DFT results

Within PBEsol, neutral Ir on the Ge site (4-fold site) in La2Ir4RhGe3 in #115 (30-atom supercell, elemental reference states) is found to have a formation energy of 1.60 eV.
Pt6Cu8SnPb in #2 was studied in r2SCAN, where its volume equals 14.3 Å³/atom.
Within LAK, Sc2ZrAlC in P4/mmm is found to have a density of states within about 0.4 eV of the Fermi level of 0.383 states/eV per atom.
The neutral Cu vacancy in CuAsO4 in #15 (36-atom supercell, elemental reference states) was studied in vdW-DF-cx (remark: doubtful: it includes the strain energy of another functional's geometry), where its formation energy equals 5.31 eV.
Ir2Rh in I4/mmm was studied in vdW-DF3-opt2, where its density of states within about 0.2 eV of the Fermi level equals 1.023 states/eV per atom and its mean Fermi velocity equals 6.099 10⁵ m/s.
The (110) facet of Sc3TiIr4 in #123 (4.4 Å thick film) was studied in HSE06, where its density of states within about 0.2 eV of the Fermi level equals 0.393 states/eV per atom.
MgLa2Ga2 in #127 was studied in HSE06, where its density of states within about 0.4 eV of the Fermi level equals 0.874 states/eV per atom.
Within PBEsol, the neutral Al vacancy in Pt2CuAl in #47 (32-site supercell) is found to have a density of states within about 0.4 eV of the Fermi level of 0.322 states/eV per atom.
Within r2SCAN, RhAgAuZn3 in #139 is found to have a density of states within about 0.4 eV of the Fermi level of 0.250 states/eV per atom, a shear modulus (Hill average) of 41.80 GPa, a Young's modulus (Hill average) of 113.6 GPa, an energy of mixing from RhAu2Zn3 and RhAg2Zn3 in the P4/mmm structure of -17.63 meV/atom, a Poisson's ratio (Hill average) of 0.359 and a longitudinal speed of sound in a polycrystal of 4.104 km/s.
Within TM, In substituting for Pd (13-fold site) in Zr3Pd2Zn in #99 (substitution level 1/8) is found to have a density of states within about 0.4 eV of the Fermi level of 0.753 states/eV per atom.
Neutral Ca on the La site in CaLa6Te8 in #139 (30-site supercell) was studied in r2SCAN+SOC (remark: doubtful), where its density of states within about 0.4 eV of the Fermi level equals 0.428 states/eV per atom.
The (0001) surface of UPt3 in P63/mmc (5.0 Å film) was studied in HSE06 (remark: doubtful), where its work function equals 4.63 eV.
Within LDA, ZrFeZn4 in #216 is found to have a calculated widest gap near the Fermi level of 0.342 eV and a calculated gap between filled and empty levels of 0.342 eV.
ZrPd3 in #139 was studied in PET-OMat-S (machine-learned potential), where its shear modulus (Hill average) equals 64.58 GPa, its Young's modulus (Hill average) equals 171.0 GPa, its elastic constant C11 equals 216.9 GPa, its elastic constant C12 equals 131.7 GPa, its elastic constant C13 equals 135.0 GPa and its elastic constant C33 equals 219.4 GPa.
ordered InP0.4Sb0.6 in #71 was studied in r2SCAN+SOC, where its density of states within about 0.2 eV of the Fermi level equals 0.498 states/eV per atom.
Within r2SCAN+rVV10, Sb substituting for Te in Cu2HgGeS3Te in #8 (substitution level 1/4) (remark: doubtful: the moment doesn't fit the electron count, so bands are partly filled on this k-mesh) is found to have a calculated gap between filled and empty levels of 0.000 eV.